| Compound | Space group | Case | Theory | Surface energy σ [J m-2] |
|---|---|---|---|---|
| NaPd2Pb | Fm-3m | (331) surface | r2SCAN+rVV10 | 0.80 |
| Fe3Mn4Se8 (0001) surface | P-3m1, trigonal | - | r2SCAN meta-GGA | 0.50 |
| AgTh2NaSb2O2 (102) surface | P-4m2, tetragonal | - | r2SCAN meta-GGA | 0.81 |
| AlCr2Ti2C3 MAX phase (10-10) surface | - | - | r2SCAN meta-GGA | 2.04 |
| Fe8TaZrHf2 (01-13) surface | P3m1, trigonal | - | r2SCAN meta-GGA | 2.62 |
| LiBe4H27B6 (001) surface | P-4, tetragonal | - | r2SCAN meta-GGA | 0.10 |
| Ir9Rh3Fe4 (112) surface | P-42m, tetragonal | - | r2SCAN meta-GGA | 2.78 |
| Ga3CuCo (01-11) surface | P3m1, trigonal | no spin | r2SCAN meta-GGA | 1.32 |